First-principles data

* isolated Cu adatom on Pt(111) covered with 0.25 ML of S: transition-state theory on r2SCAN+rVV10 (remark: not checked against measurements; the program warned about an electronic state; the added element's arrangement is assumed) single-path hopping rate in the most favorable direction at 25 °C 1.5e+07 s⁻¹, single-path hopping rate in the most favorable direction at 100 °C 1.7e+08 s⁻¹, single-path hopping rate in the most favorable direction at 250 °C 2.7e+09 s⁻¹, single-path hopping rate in the most favorable direction at 400 °C 1.3e+10 s⁻¹
* one adsorbed Mn atom on an Au(111) substrate: transition-state theory on PBEsol with r2SCAN+rVV10's prefactor (remark: the same calculation in r2SCAN+rVV10 missed its lab check on barriers; only a scale, as the barrier is under 3 kT) single-path hopping rate in the most favorable direction at 100 °C 2e+11 s⁻¹, single-path hopping rate in the most favorable direction at 250 °C 4.1e+11 s⁻¹, single-path hopping rate in the most favorable direction at 400 °C 6.1e+11 s⁻¹
* one adsorbed Sn atom on an Cu(110) substrate: transition-state theory on RPBE with r2SCAN+rVV10's prefactor (remark: the same calculation in r2SCAN+rVV10 missed its lab check on barriers) single-path hopping rate in the most favorable direction at 25 °C 2.4e+08 s⁻¹, single-path hopping rate in the most favorable direction at 100 °C 1.4e+09 s⁻¹, single-path hopping rate in the most favorable direction at 250 °C 1.1e+10 s⁻¹, single-path hopping rate in the most favorable direction at 400 °C 3.3e+10 s⁻¹
* one adsorbed Ir atom on an Ag(100) substrate: transition-state theory on RPBE with r2SCAN+rVV10's prefactor (remark: the same calculation in r2SCAN+rVV10 missed its lab check on barriers; functionals disagree on its spin) single-path hopping rate in the most favorable direction at 25 °C 6.7e-07 s⁻¹, single-path hopping rate in the most favorable direction at 100 °C 0.0038 s⁻¹, single-path hopping rate in the most favorable direction at 250 °C 74 s⁻¹, single-path hopping rate in the most favorable direction at 400 °C 18000 s⁻¹
* a single B adatom on Al(110): transition-state theory on PBEsol with r2SCAN+rVV10's prefactor (remark: the same calculation in r2SCAN+rVV10 missed its lab check on barriers; the prefactor is assumed, and may be tenfold off) single-path hopping rate in the most favorable direction at 25 °C 130 s⁻¹, single-path hopping rate in the most favorable direction at 100 °C 20000 s⁻¹, single-path hopping rate in the most favorable direction at 250 °C 6.5e+06 s⁻¹, single-path hopping rate in the most favorable direction at 400 °C 1.6e+08 s⁻¹